Simulation summary

the reaction Ru(Me-amd)2(CO)* → Ru(Me-amd)2* + CO* on Ru(0001), Me-amd: N,N'-dimethylacetamidinate by rev-vdW-DF2 (remark: this method puts whole depositions too far uphill) → energy of reaction with all species adsorbed separately -0.16 eV
step from cyclo[C(CHCH$_2$)CHCH(O)CHCHCH]* and O* (initial state) to cyclo[C(CCH$_2$)CHCH(O)CHCHCH]* and OH* (final state) on the Mo(111) facet by optB88-vdW//rev-vdW-DF2 (remark: not checked against measurements) → energy of reaction with all species adsorbed separately 0.68 eV